Calculated properties

Calculations on α-VO(SO4) (space group P4/n) with r2SCAN+U+rVV10 yield an effective mass of electrons of 2.00 m_e.
Calculations on PtV5Te12 (space group Cm) with r2SCAN+rVV10 yield a Te 5p electron count per atom (filled states) of 4.3 and a centroid of the occupied Te 5p PDOS (EF = 0) of -2.72 eV.
With r²SCAN, we obtain for Ag3BiO4 (space group P-43n) a bulk modulus K of 115 GPa.
With r²SCAN, we obtain for Hf2CuIn (space group I4/mmm) an unscreened intraband plasma energy of 2.50 eV, a lowest plasmon energy of 14.02 eV, a solar absorptance of an opaque sample of 45 %, a daylight transmittance of a 10 nm film of 30 %, a hyperbolic bandwidth of 0.00 eV and an average interband dielectric loss factor ε″ over the 800–2500 nm band of 41.
With r2SCAN+rVV10 shifted to the HSE06 gap, we obtain for SrGdCuSe3 (space group Pnma) a calculated E_onset − Eg of 0.38 eV, a lowest photon energy with direct absorption coefficient α_dir ≥ 10 μm⁻¹ of 3.14 eV, a direct absorption coefficient at 589 nm of 0.065 per μm and a theoretical maximum power conversion efficiency of a 0.5 μm thick solar cell from direct absorption of 13.0 %.
With r²SCAN, we obtain for SrYMgIn (space group F-43m) a Sr 4d partial density of states at the Fermi level per eV per Sr atom of 0.76, an Y 4d partial density of states at the Fermi level per eV per Y atom of 0.95, an In 5s partial density of states at the Fermi level per eV per In atom of 0.025 and an In 5p partial density of states at the Fermi level per eV per In atom of 0.11.
Calculations on Ca3LaZn4 (space group P4/mmm) with r²SCAN yield a hyperbolic bandwidth of 0.00 eV and an average interband dielectric loss factor ε″ over the 800–2500 nm band of 37.
With r²SCAN, we obtain for LaAgZn11 (space group C2/m) an average volume per atom of 16.1 Å³/atom.